Nb2SnPtS8, sheet; RPBE (remark: doubtful: it includes the strain energy of another functional's geometry); E_f: -0.5 eV/atom